rev-vdW-DF2 predicts that monoclinic Zr2SnSSe5 [Cm] has an atomic volume of 25.4 Å^3/atom. DFT-r2SCAN predicts that rhombohedral Ti2CuAl2 [R3m] (uniaxial [0001] strain of -2%) has an atomic volume of 15.6 Å^3/atom. DFT-PBEsol predicts that trigonal Fe3Co2Ni5 [P3m1] has an atomic volume of 10.6 Å^3/atom. PET-OMAD-S (machine-learned potential) predicts that orthorhombic Ti3WN6 [Cmc21] has an atomic volume of 10.4 Å^3/atom.